Compound; Case; Theory; Shortest central atom–ligand distance d(Pt–C) [Å]; Maximum centre-to-ligand Pt–C distance [Å]; Pt–N separation [Å]; Smallest C–Pt–C bond angle [°]; Widest C–Pt–C angle [°]; Smallest angle between Pt–C and Pt–N bonds at the same Pt atom [°]
gaseous PtMe3(NH2); name: amidotrimethylplatinum; ωB97X-D3(BJ); 2.002; 2.039; 1.970; 79; 95; 90